First-principles data

According to r²SCAN, a (100) film of HfTi2Al2 (about 7 Å thick (on the ordered crystal's own axes), with Mg for the outermost Al) (remark: doubtful) has a mean density of states in a window of roughly ±0.2 eV centred on E_F of 0.926 states/eV per atom.

According to HSE, the (001) surface of BaSr in Fd-3m (9.6 Å film) (remark: doubtful) has a mean density of states in a window of roughly ±0.2 eV centred on E_F of 1.160 states/eV per atom.

According to r2SCAN+rVV10, Ba2CuO3(100) surface in Immm, #71 (5.6 Å film) (remark: doubtful) has a mean density of states in a window of roughly ±0.2 eV centred on E_F of 0.321 states/eV per atom.

At the r²SCAN level, the (100) surface of EuIn4 in C2/m (11.1 Å film) shows a mean density of states in a window of roughly ±0.2 eV centred on E_F of 0.439 states/eV per atom, a DOS spin polarization near E_F of 11.76 % and a largest single-site spin moment (m_max) of 6.948 μB.

At the v2-sregTM level, SrCaSi4(100) surface in I-4m2, #119 (10.8 Å film) (remark: doubtful) shows a mean density of states in a window of roughly ±0.2 eV centred on E_F of 0.388 states/eV per atom.

At the GGA-PBEsol level, Ti8In in I4/mmm, #139 shows a mean density of states in a window of roughly ±0.2 eV centred on E_F of 1.219 states/eV per atom.

At the optB86b-vdW level, a (100) film of Ti2WB2 (about 9 Å thick (on the ordered crystal's own axes), with Zr for the outermost Ti) shows a mean density of states in a window of roughly ±0.2 eV centred on E_F of 0.626 states/eV per atom.

At the GGA-PBEsol level, the (11-20) surface of Ni3Ga2Al in P-3m1 (8.1 Å film) shows a mean density of states in a window of roughly ±0.2 eV centred on E_F of 0.520 states/eV per atom.

At the GGA-PBEsol level, Nb2CrRu(110) surface in P4/mmm, #123 (4.4 Å film) shows a mean density of states in a window of roughly ±0.2 eV centred on E_F of 1.151 states/eV per atom, a DOS spin polarization near E_F of -11.09 % and a largest single-site spin moment (m_max) of 1.150 μB.

According to r²SCAN, Ba3Pt7Ga2(100) surface in C2/m, #12 (4.6 Å film) has a mean density of states in a window of roughly ±0.2 eV centred on E_F of 0.325 states/eV per atom.

According to r2SCAN+D3(BJ), CaGa2Sn(001) surface in Pnma, #62 (11.3 Å film) (remark: doubtful) has a mean density of states in a window of roughly ±0.2 eV centred on E_F of 0.373 states/eV per atom.

At the TM level, MgYPt2(110) surface in P4/mmm, #123 (7.3 Å film) (remark: doubtful) shows a mean density of states in a window of roughly ±0.2 eV centred on E_F of 0.306 states/eV per atom.

At the optB88-vdW level, Zr2AlN in R-3m, #166 shows a mean density of states in a window of roughly ±0.2 eV centred on E_F of 0.374 states/eV per atom and a mean magnitude of the group velocity on the Fermi surface of 4.405 10⁵ m/s.

According to GGA-PBEsol, TiNb2Mo4Al(10-10) surface in R-3m, #166 (5.2 Å film) has a mean density of states in a window of roughly ±0.2 eV centred on E_F of 1.189 states/eV per atom.

At the r²SCAN level, the (110) surface of Sr5MgIn4 in P4/mmm (5.7 Å film) shows a mean density of states in a window of roughly ±0.2 eV centred on E_F of 0.755 states/eV per atom.

At the BEEF-vdW level, Pd4NiAl5(110) surface in P4/mmm, #123 (8.5 Å film) shows a mean density of states in a window of roughly ±0.2 eV centred on E_F of 0.421 states/eV per atom.

According to BLYP, LaIrAl3(100) surface in I4mm, #107 (6.4 Å film) has a mean density of states in a window of roughly ±0.2 eV centred on E_F of 0.729 states/eV per atom.

At the GGA-PBEsol level, the (101) surface of CaSc4Zn5 in P4/mmm (6.6 Å film) shows a mean density of states in a window of roughly ±0.2 eV centred on E_F of 1.126 states/eV per atom.

At the LDA level, the (001) surface of RuRh4 in I4/m (3.8 Å film) shows a mean density of states in a window of roughly ±0.2 eV centred on E_F of 2.126 states/eV per atom.

At the TM level, Sc2HfIr3 in P4/mmm, #123 shows a mean density of states in a window of roughly ±0.2 eV centred on E_F of 0.353 states/eV per atom.

According to HSE, a (100) film of Mn2Hg5 (about 10 Å thick) has a mean density of states in a window of roughly ±0.2 eV centred on E_F of 0.310 states/eV per atom, a DOS spin polarization near E_F of -7.77 % and a largest single-site spin moment (m_max) of 4.438 μB.

At the HISS level, La2PdAl6(10-10) surface in P-3m1, #164 (5.2 Å film) (remark: doubtful) shows a mean density of states in a window of roughly ±0.2 eV centred on E_F of 0.353 states/eV per atom.

According to GGA-PBEsol, Zr2Nb2CN3 in R3m, #160 has a mean density of states in a window of roughly ±0.2 eV centred on E_F of 0.336 states/eV per atom, a G_Hill of 172.0 GPa, an isotropic Young's modulus in the Voigt–Reuss–Hill (VRH) scheme of 430.8 GPa, a C11 of 504.9 GPa, a C12 of 164.4 GPa and a C13 of 199.6 GPa.

According to r2SCAN+D3(BJ), Mg5Zn(11-20) surface in P-6m2, #187 (6.3 Å film) has a mean density of states in a window of roughly ±0.2 eV centred on E_F of 0.449 states/eV per atom.